| formula | symmetry | system | functional | remark | E$_{form}$ [eV] |
|---|---|---|---|---|---|
| NiCu$_7$Zn$_4$ | P$\bar{1}$ | neutral copper monovacancy (VCu) (next to 6 Cu and 6 Zn), 24 atoms per supercell, pure elements as reference | hybrid DFT (HSE06) | doubtful: it includes the strain energy of another functional's geometry | 0.69 |
| Pt$_4$Cu$_2$Al$_9$ | P3m1 | neutral platinum monovacancy (VPt) (site 3 of 4), 45 atoms per supercell, pure elements as reference | DFT (r2SCAN) | - | 3.36 |
| Nb6C3N | R3 | neutral C vacancy (site 2 of 3), 40-atom cell, from the pure elements | DFT (PBEsol) | - | 1.53 |
| CaPtPdAl$_2$ | P4/nmm | neutral aluminum-on-platinum antisite defect (AlPt), 40 atoms per supercell, pure elements as reference | DFT (PBEsol) | - | 2.38 |
| Hf$_5$TaC$_4$N$_2$ | P$\bar{3}$m1 | neutral hafnium monovacancy (VHf) (site 3 of 3), 36 atoms per supercell, pure elements as reference | hybrid DFT (HSE06) | doubtful: it includes the strain energy of another functional's geometry | 5.32 |
| Ga2Al2BAs5 | R3m | neutral Ga vacancy (site 2 of 2), 40-atom cell, from the pure elements | optPBE-vdW | doubtful: it includes the strain energy of another functional's geometry | 2.24 |
| ordered Zr$_{0.5}$Ti$_{0.5}$Zn$_2$ | F$\bar{4}$3m | neutral zirconium monovacancy (VZr), 24 atoms per supercell, pure elements as reference | AM05 | doubtful: it includes the strain energy of another functional's geometry | 3.50 |
| ordered Mg$_{0.375}$Cd$_{0.375}$Zn$_{0.25}$Se | P$\bar{4}$ | neutral cadmium monovacancy (VCd) (site 2 of 2), 32 atoms per supercell, pure elements as reference | mBEEF | doubtful: it includes the strain energy of another functional's geometry | 3.67 |